FeGa2Sn (#2); DFT-r2SCAN; maximum local magnetic moment: 2.41 μ_B; saturation magnetization: 0.00 T; absolute spin polarisation at the Fermi level: 0.00 %; E(lowest non-FM order) − E(FM): -98 meV per magnetic atom
Pb5Ta4O15 (P-3m1); r2SCANh (remark: with spin-orbit coupling); energy above the lowest-energy combination of other phases: 53 meV atom⁻¹
La3LuO6 (#187); DFT-r2SCAN; mean atomic volume: 17.6 Å³/atom
Cr2V2O2(BO4)(PO4) (#5); DFT-r2SCAN; calculated electronic band gap: 0.96 eV
CoPd2Cu (#187); DFT-r2SCAN; modulus of rigidity (G): 62 GPa; Young's modulus: 166 GPa
K4CdAsP (R3m); DFT-r2SCAN; formation energy per atom: -0.51 eV atom⁻¹
TiFeAl (#74); DFT-r2SCAN; net spin moment: 0.37 Bohr magnetons per atom
MgAl2S4 (Fd-3m), (110) surface; DFT-r2SCAN (remark: may be polar); surface formation energy: 0.79 J/m^2
Th2COTe (I-4m2); DFT-r2SCAN; calculated electronic band gap: 1.27 eV
MgFeGe (#129); DFT-PBEsol; modulus of rigidity (G): 53 GPa; Young's modulus: 134 GPa
TmB12C2(010) (#74); DFT-r2SCAN; surface formation energy: 2.11 J/m^2
Zn2NiO3 (P-3m1); r2SCAN+U; net spin moment: 0.00 Bohr magnetons per atom
ordered Hg0.5Cd0.5O (#166); DFT-HSE06; calculated electronic band gap: 1.93 eV
ReCoCu2AuGe (#11); DFT-r2SCAN (remark: the magnetic order is undecided); maximum local magnetic moment: 1.88 μ_B; saturation magnetization: 0.26 T; absolute spin polarisation at the Fermi level: 12 %; E(lowest non-FM order) − E(FM): 0.0 meV per magnetic atom
Mn4PdPt3 (#139); DFT-r2SCAN; exothermicity of the F2 uptake reaction: 7.72 eV per molecule; F2 mass uptake (step 1): 2.1 %
Li9Fe6V(PO4)8 (#6); r2SCAN+U; bulk modulus: 96 GPa